Task: estimate the detailed balance with unit sticking on optB88-vdW//rev-vdW-DF2 result for HCl on the Si-terminated (110) surface of Mo5Si3 (remark: the same calculation in rev-vdW-DF2 missed its lab check on binding energies).
Answer: log10 of the desorption rate constant in s⁻¹ (200 °C) 11.3, log10 of the desorption rate constant in s⁻¹ (300 °C) 11.7 and log10 of the desorption rate constant in s⁻¹ (400 °C) 11.9

Task: estimate the transition-state theory on optB88-vdW//r2SCAN+rVV10 result for MoO2Cl2 adsorbed on a full inhibitor layer of 3-hexyne (bound by hexyne → C6H9* + ½ H2; 2.8 per nm²) on bare TiN(100) (1.78 nm² cell, gas at 10 Pa) (remark: not checked against measurements; its electronic state is in doubt; with estimated vibrations).
Answer: log10 of the equilibrium fractional coverage by the intact molecule, ignoring reactions (400 °C) 0.0

Task: estimate the r2SCAN meta-GGA result for indium gallium zinc oxide (ZnInGaO4) [R3m] (assuming an ordered atomic arrangement).
Answer: highest phonon frequency 20.3 THz, direction-averaged slow transverse sound speed 3.05 km/s, direction-averaged fast transverse sound speed 3.38 km/s and direction-averaged longitudinal sound speed 6.44 km/s

Q: What does HSE06 ΔSCF on r2SCAN+rVV10 geometries give for an N atom (in C3H10N, which has no bond to the surface; bonded to 2 H and 2 C; donating 2 H bonds to O) of reacted HNEtMe (turned into C3H10N (with H from the slab, with no bond to the surface)) on α-cristobalite SiO2(101) surface with 4.9 single silanol groups per nm² (surface concentration Γ = 0.61 nm⁻²) (remark: its lab check passed, but had no case like this; other products may be lower)?
A: The core-level N 1s binding energy (from the vacuum level of the adsorbate-free surface, calibrated to one measured line) is 406.94 eV.